DFT results

* WSSe in #187, biaxial ε∥ = -2%, (0001) plane: GFN1-xTB (tight binding) (remark: doubtful) harmonic average of the effective mass of holes over crystal directions 1.191 m₀